Computed values

Task: estimate the r2SCAN result for TcNb₃Cs₂O₁₂ (P2₁).
Answer: magnetic moment 0.00 μB per atom

In experiments on Cu2CdSiTe4 (I-42m), the density is 5.86 g/cm³ (stannite, 300 K, X-ray).
Q: What does r2SCAN+rVV10 give for stannite Cu2CdSiTe4 (I-42m)?
A: The density is 5.86 g/cm³, the energy above competing phases is 6 meV/atom and the cohesive energy is 3.26 eV/atom.